Calculated properties

Q: What does rVV10 give for a sheet of OsOCl2 (Immm) (3 layers)?
A: The mean density of states in a window of roughly ±0.2 eV centred on EF is 0.234 states/eV per atom.

Q: What does r2SCAN meta-GGA give for the point defect Cu_Au (site 2 of 2) in SrAuAs (P-6m2, No. 187) (1/12 substitution)?
A: The substitution energy E_sub is 0.4 eV.